With MACE-MPA-0 (machine-learned potential), we obtain for Sr₆AgIn in I4/mmm, tetragonal (uniaxial [110] strain of +1.5%) an E(ε) − E(0) of 0.776 meV per atom and a uniaxial stress (tension positive) of 0.373 GPa.
With r2SCAN+D3(BJ), we obtain for TiMoS₃Se in R3m, rhombohedral a lattice constant a of 3.282 angstrom, a c-axis lattice parameter of 36.64 angstrom, a calculated density of 4.649 g cm⁻³ and an average nearest-neighbour interatomic distance of 2.435 angstrom.
With BEEF-vdW, we obtain for NbV5 in Cmmm an electronic DOS in a window of about ±0.2 eV centered on the Fermi energy of 1.788 states/eV per atom.
With SCAN, we obtain for PbGe₃O₈ in C2/m, monoclinic (uniaxial [010] strain of +0.8%) a directional harmonic mean hole mass ⟨1/mh*⟩⁻¹ of 1.448 m0.
Calculations on TaMo₂B₂ in P4/mbm, tetragonal ((001) in-plane biaxial strain of +2.4%) with DFT-HSE06 yield an electronic DOS in a window of about ±0.2 eV centered on the Fermi energy of 0.430 states/eV per atom, an E(ε) − E(0) of 26.26 meV per atom and an average in-plane stress (σxx + σyy)/2 (tensile > 0) of 14.58 GPa.
Calculations on CaLi in Pm-3m, cubic with PET-OMAD-S (machine-learned potential) yield a formation enthalpy of 0.01 eV/atom.
With DFT-HSE06, we obtain for VTiAs₂ in Pmc2₁, orthorhombic a calculated bandgap of 0.00 eV.
Calculations on Ge₆S₃Se₂Te in Cm, monoclinic with PET-OMAD-S (machine-learned potential) yield an isotropic shear modulus μ (Hill approximation) of 25.21 GPa, a polycrystalline Young's modulus (Hill) of 63.08 GPa, a ν (Hill average) of 0.251, a longitudinal wave velocity of the polycrystalline aggregate of 3.821 km/s, a S-wave velocity of the polycrystalline material of 2.203 km/s and a Debye temperature ΘD from the average sound velocity of 260.8 K.